| compound | case | theory | remark | quadrupole coupling C_Q of ²H [MHz] | field-gradient asymmetry η |
|---|---|---|---|---|---|
| amorphous In-Ga-Zn oxide (In:Ga:Zn = 1:1:2) | H atom (neighbours Zn at 1.75 Å (which has 3 O), In at 1.90 Å (4 O), Zn at 1.98 Å (3 O); nearest O at 2.57 and 2.78 Å) at an O vacancy holding two H (charge +2; as one H on metal and a hydroxyl; the missing O was bonded to 1 In and 3 Zn; nearest metals Zn at 2.0 Å, Zn at 2.0 Å, In at 2.1 Å, Zn at 2.4 Å and Zn at 3.6 Å) | HSE06 on r2SCAN geometries | such values missed their lab check, which had only other elements; a learned potential made the glass | 0.042 | 0.74 |